Computed values

cubic SrTiO3:La (Pm-3m) with La_Sr on 3.7% of Sr sites, 6.2×10²⁰ cm⁻³, periodic dopants in the neutral charge state, lattice vectors of the r2SCAN-relaxed undoped host, spin-orbit effects omitted by r²SCAN (remark: not checked against measurements; forms that distort the whole host were lower) => free-electron-to-donor ratio n/ND 1
InGaZnO4 (R3m) with Y on 11.1% of the Zn sites (1.4×10²¹ cm⁻³), crystal with Ga and Zn in separate layers, periodic array of neutral dopants, at the undoped r2SCAN lattice, no spin-orbit coupling by r²SCAN (remark: not checked against measurements) => free-electron-to-donor ratio n/ND 1